Calculated properties

Within r²SCAN, Y₂Mn₂Ga₂B in C2/m ((100) biaxial strain, ε = +1%) is found to have an a of 10.43 Å, a unit-cell edge length b of 3.790 Å, a lattice parameter c of 7.169 Å, a calculated density of 6.160 g/cc, an avg. NN distance rNN of 2.295 Å and a shortest bond length from Ga to its first coordination sphere of 2.453 Å.

Within GGA-PBEsol, TiW2NiSi4 in Pm (remark: without LO-TO splitting) is found to have a highest Γ-point phonon frequency of 452 cm^-1.

Al₃Sb₂As in Cmcm (+1.2% [001] uniaxial strain) was studied in r²SCAN, where its first-shell As bond distance (max.) equals 2.772 Å and its ⟨ε⊥⟩ equals -0.330 %.

Within GGA-PBEsol, BaPbNCl in Pmm2 (pressurized to 6 GPa) is found to have an electronic DOS in a window of about ±0.2 eV centered on the Fermi energy of 0.217 states/eV per atom and an average Fermi velocity of 4.932 10⁵ m/s.

K₂CuAuI₆ in I4/mmm was studied in EV93, where its threshold energy for strong absorption (10 per micrometer) equals 0.805 eV, its real part of the complex refractive index at 589 nm equals 1.259, its extinction coefficient κ (λ = 589 nm) equals 0.855, its real part of the complex refractive index at 193 nm equals 2.286 and its extinction coefficient κ (λ = 193 nm) equals 0.974.

Y₃Ta₂N₅O₂ in I4/mmm was studied in PET-OMAD-S (machine-learned potential), where its V/N equals 13.1 A^3/atom.

Within AM05, V₄GaGeC₂ in P6̄m2 is found to have a V/N of 11.5 A^3/atom.

Within r²SCAN, In₃Al₂B₂N₇ in I4mm (pressurized to 6 GPa) is found to have an electronic DOS in a window of about ±0.4 eV centered on the Fermi energy of 0.099 states/eV per atom.

Within GGA-PBEsol, NiAsO₂ in P1 (FM spin arrangement) is found to have a magnetization M of 0.14 μB per atom.

As measured, UHg2 (P6/mmm) has a formation enthalpy of -3.9 kcal/mol, or -0.0564 eV/atom. UHg₂ in P6/mmm was studied in HSE, where its E_f equals -0.28 eV/atom.

MnCoCu₂Te₄ in P4̄2m was studied in r²SCAN, where its V/N equals 24.8 A^3/atom.

Within HSE, Si₄Ge₇C₅ in Pm (remark: doubtful: it includes the strain energy of another functional's geometry) is found to have an E_f of 0.59 eV/atom.

InNi4 in Immm was studied in PBEsol+DMFT, where its maximum long-time d-shell magnetic moment in the paramagnetic phase equals 0.381 μB, its largest instantaneous d-electron local moment equals 1.041 μB and its mass enhancement m*/m equals 2.254.

CsLiHgF6 in P-31c was studied in PET-MAD-S 1.6 (machine-learned potential), where its E_f equals -1.96 eV/atom.

Within r²SCAN, ZrPt₆Ag in P4/mmm ((001) biaxial strain, ε = -2.4%) is found to have an a of 3.903 Å, a lattice parameter c of 8.232 Å, a calculated density of 18.13 g/cc, an avg. NN distance rNN of 2.760 Å, a shortest bond length from Pt to its first coordination sphere of 2.760 Å and a first-shell Pt bond distance (max.) of 2.851 Å.

HfRuFeGe in F4̄3m was studied in MACE-MPA-0 (machine-learned potential) (remark: without LO-TO splitting), where its highest Γ-point phonon frequency equals 210 cm^-1.

Within r²SCAN, CuHf in Pm3̄m is found to have an E_f of -0.08 eV/atom.

Sc₂Pd₄ZnIn in R3̄m was studied in PET-OMAD-S (machine-learned potential), where its single-crystal elastic constant C44 equals 22.32 GPa, its polycrystalline Poisson's ratio ν (Hill average) equals 0.400, its aggregate compressional wave velocity VP equals 4.297 km/s, its transverse sound velocity vt of the polycrystalline aggregate equals 1.756 km/s and its Debye temperature from elastic constants equals 233.7 K.

Co₃AgAl₄ in Im3̄m was studied in MACE-MPA-0 (machine-learned potential) (remark: without LO-TO splitting), where its highest Γ-point phonon frequency equals 391 cm^-1.

Pd₄Cu₃Pb in I4/mmm was studied in GGA-PBEsol, where its electronic DOS in a window of about ±0.2 eV centered on the Fermi energy equals 0.326 states/eV per atom.

Within HLE17, Sc₂SO₅ in P1 (pressurized to 5 GPa) is found to have a theoretical Eg (direct) of 3.911 eV.

Within rVV10, Ga₂Se₂Te in R3m is found to have a theoretical band gap of 0.00 eV.

Within PBE+U, Cu2MnO2F in P-1 is found to have a largest on-site spin moment of 4.500 μB.

ordered Mg₀.₂₅Cd₀.₇₅Se₀.₇₅Te₀.₂₅ in Pmm2 was studied in HSE (remark: doubtful: it includes the strain energy of another functional's geometry), where its E_f equals -0.70 eV/atom.